Calculated properties

Compound, System, Theory, Remark, Energy relative to the polar phase [meV per 4-atom cell]
an SnS-type monolayer of SnTe, "at +4% biaxial strain, in a form with the cell's two metals shifted opposite ways, on the polar form's lattice", r²SCAN, not checked against measurements, 86.44
an SnS-type monolayer of GeSe, "at -2% strain along the armchair axis with the other axis held, in a form with no polar shift, on the polar form's lattice", PBEsol, not checked against measurements, 12.77
two-dimensional GeS monolayer with the SnS-type lattice, "at +4% biaxial strain, in a form with the polar displacement turned along the zigzag axis, on the polar form's lattice", r²SCAN, not checked against measurements, 1055.83
two-dimensional SnSe monolayer with the SnS-type lattice, "at +1% biaxial strain, in a form with the cell's two metals shifted opposite ways, on the polar form's lattice", r2SCAN+rVV10, not checked against measurements, 72.70
one-monolayer-thick SnS nanosheet adopting the SnS structure type, "at -2% strain along the armchair axis with the other axis held, in a form with the cell's two metals shifted opposite ways, on the polar form's lattice", r2SCAN+rVV10, not checked against measurements, 56.60